DFT results

HSE06 predicts that Mg2Pb2SnS5(11-20) (R-3m) (slab thickness = 3.9 Å) has a theoretical energy band gap of 2.9 eV.